Computed values

O-deficient site (V_O) with added N close to the a-Al₂O₃/a-InGaZnO₄ interface, 1.6 Å into the a-InGaZnO₄ from interface 2 | HISS (remark: one site in one model; includes a wider rearrangement of the stack; a lower structure may be missing; an unsure charge correction; not checked against measurements) | defect passivation energy, N₂ molecule reference, mid-gap Fermi level of amorphous InGaZnO₄ (negative = energy released): 2.90 eV | passivation reaction energy with NH₃ as source and 3/2 H₂ as by-product, E_F at mid-gap of amorphous InGaZnO₄ (negative if exothermic): 4.13 eV
an O vacancy with added N near the interface of amorphous SiO2 on amorphous InGaZnO4, 6.4 Å into the amorphous InGaZnO4 from interface 1 | HISS (remark: one site in one model; a nearby site is lower; a lower state of another sort isn't counted; a lower structure may be missing; includes a wider rearrangement of the stack; an unsure charge correction; not checked against measurements) | defect passivation energy, N₂ molecule reference, mid-gap Fermi level of amorphous InGaZnO₄ (negative = energy released): -0.66 eV | passivation reaction energy with NH₃ as source and 3/2 H₂ as by-product, E_F at mid-gap of amorphous InGaZnO₄ (negative if exothermic): 0.56 eV
an O vacancy with added N near the interface of amorphous Al2O3 on amorphous InGaZn4O7, 0.2 Å into the amorphous Al2O3 from interface 1 | hybrid DFT (HSE06) (remark: one site in one model; a nearby site is lower; a lower state of another sort isn't counted; a lower structure may be missing; includes a wider rearrangement of the stack; not checked against measurements) | defect passivation energy, N₂ molecule reference, mid-gap Fermi level of amorphous InGaZn₄O₇ (negative = energy released): 2.69 eV | passivation reaction energy with NH₃ as source and 3/2 H₂ as by-product, E_F at mid-gap of amorphous InGaZn₄O₇ (negative if exothermic): 3.80 eV
O-deficient site (V_O) with added N close to the a-HfO₂/a-In₂O₃ interface, 5.4 Å into the a-HfO₂ from interface 1 | hybrid DFT (HSE06) (remark: one site in one model; a nearby site is lower; a lower state of another sort isn't counted; a lower structure may be missing; the defect moves or rebonds away from this site; an unsure charge correction; not checked against measurements) | defect passivation energy, N₂ molecule reference, mid-gap Fermi level of amorphous In₂O₃ (negative = energy released): 0.64 eV | passivation reaction energy with NH₃ as source and 3/2 H₂ as by-product, E_F at mid-gap of amorphous In₂O₃ (negative if exothermic): 1.75 eV